With HSE06, we obtain for the (0 0 1) facet of Ti2Sn (space group I4/mmm) (4.5 Å film) (remark: doubtful: it includes the strain energy of another functional's geometry) a surface formation energy of 2.6 J/m2. With r2SCAN, we obtain for a neutral In vacancy in La3Pt2NiIn3 (space group P31m) (27-atom cell) (remark: doubtful: the average over energy may be far from the value at the Fermi level itself, and can even change the other way) a mean density of states in a window of roughly ±0.4 eV centred on EF of 0.659 states/eV per atom. Calculations on a (001) film of Nb8Pd (about 14 Å thick ({110} on the underlying cubic axes)) with PBEsol yield a WF of 4.7 eV. With HSE06, we obtain for a neutral Kr interstitial in IrAl5 (space group I4/mcm) (24-atom cell) a mean density of states in a window of roughly ±0.4 eV centred on EF of 0.202 states/eV per atom. With r2SCAN, we obtain for the (101) surface of AgCuGa4 (space group P4/mmm) (6.8 Å film) a computed E_gap of 0.0 eV. Calculations on iron at the nickel position in B20 NiSi (space group P213) (1 in 16) with LAK (remark: doubtful: the average over energy may be far from the value at the Fermi level itself, and can even change the other way) yield a mean density of states in a window of roughly ±0.4 eV centred on EF of 0.301 states/eV per atom. Calculations on Be substituting for O (3-fold site) in Pb3O4 (space group Pbam) (1 in 16) with r2SCAN+SOC yield a computed widest band gap in the vicinity of the Fermi level of 0.269 eV and a computed occupied-unoccupied gap of 0.269 eV. In the lab, undoped Pb3O4 (red lead, P42/mbc) shows a band gap of 2.25 eV. With optPBE-vdW, we obtain for a neutral copper-on-rhodium antisite in Rh2Cu (space group P-3m1) (27-atom cell, Rh-rich) (remark: doubtful: it includes the strain energy of another functional's geometry) a formation energy of -0.1 eV. Calculations on the (11-20) facet of TaVCrC2 (space group R3m) (5.9 Å film) with HISS yield a mean density of states in a window of roughly ±0.2 eV centred on EF of 0.157 states/eV per atom, a spin polarization P close to the Fermi level of -41.35 % and a largest on-site spin moment of 2.471 Bohr magnetons. With LDA, we obtain for the (1 0 0) facet of ordered Zr0.5Ti0.5O2 (space group P-421m) (7.1 Å film) (remark: doubtful: it includes the strain energy of another functional's geometry) a surface formation energy of 1.3 J/m2. Calculations on CdHgZn3Te5 (space group R3m) with PBEsol yield an elastic constant C13 of 29.49 GPa, an elastic constant C33 of 85.05 GPa, an elastic constant C44 of 16.27 GPa, an isotropic Poisson ratio (VRH) of 0.320, a longitudinal wave velocity of the polycrystalline aggregate of 3.363 km s⁻¹ and a polycrystalline transverse sound velocity of 1.730 km s⁻¹. With PBEsol, we obtain for the neutral oxygen interstitial in CsKS (space group P4/nmm) (24-atom cell, from the pure elements) a formation energy of -1.5 eV. With OFR2, we obtain for germanium at the silicon position (next to 5 Ni and 4 Pt) in PtNi3Si2 (space group P4mm) (1 in 8) (remark: doubtful: it includes the strain energy of another functional's geometry) a substitutional energy of 0.7 eV. Calculations on the (100) surface of Mg5Sb (space group Cmmm) (11.1 Å film) with PBEsol+D3(BJ) (remark: doubtful: it includes the strain energy of another functional's geometry) yield a surface formation energy of 1.0 J/m2. Calculations on a neutral Sc interstitial in Sc6Sn2N (space group Fm-3m) (36-atom cell, from the pure elements) with PET-OMat-S (machine-learned potential) yield a formation energy of 4.1 eV. Calculations on the (1 1 0) facet of chalcopyrite GaAs0.5Sb0.5 (4.2 Å film) with GW (G₀W₀@r2SCAN) yield a computed direct gap Eg,dir of 2.919 eV. In the lab, bulk GaAs0.5Sb0.5 (alloy, F-43m) shows a band gap of 0.81 eV. Calculations on Au substituting for Hg in HgO (space group P3221) (1 in 12) with PBEsol+SOC yield a net spin magnetic moment per cell of 0.964 Bohr magnetons, a largest on-site spin moment of 0.349 Bohr magnetons and a highest atom-resolved orbital moment mL in absolute value of 0.259 Bohr magnetons. With r2SCAN, we obtain for a neutral aluminum-on-hafnium antisite in Hf2IrAl8 (space group P4/mmm) (33-atom cell) a mean outward displacement of first-shell atoms from the defect site of -0.044 Å and a maximum displacement of a host atom from its unrelaxed position of 0.068 Å. With SevenNet-l3i5+D3(BJ) (machine-learned potential), we obtain for oxygen at the chlorine position (site 2 of 2) in Cu2SnCl6 (space group R3) (1 in 24) a substitutional energy of 0.7 eV. Calculations on the (1 0 0) facet of Pb2HgS3 (space group C2/m) (6.0 Å film) with SCAN+rVV10 (remark: doubtful: it includes the strain energy of another functional's geometry) yield a surface formation energy of 0.7 J/m2. Calculations on vanadium at the tin position (site 2 of 2) in ordered Sn0.8Ge0.2Se2 (space group P-3m1) (1 in 12) with PET-OMAD-S+D3(BJ) (machine-learned potential) (remark: doubtful: it relaxed to a cell whose proportions differ from the given one's by over 8%) yield a substitutional energy of -0.4 eV. Calculations on a neutral antimony-on-gold antisite in La2AuSb4 (space group P-4m2) (28-atom cell, from the pure elements) with r2SCAN (remark: doubtful) yield a formation energy of 1.3 eV. Calculations on the (0 1 0) facet of YScNi2Zn (space group Imm2) (10.4 Å film) with HSE06 yield a mean density of states in a window of roughly ±0.2 eV centred on EF of 0.638 states/eV per atom. Calculations on a neutral sulfur-on-selenium antisite in a sheet of ordered PtS1.5Se0.5 (36-atom cell, from the pure elements) with PBEsol yield a formation energy of -0.1 eV.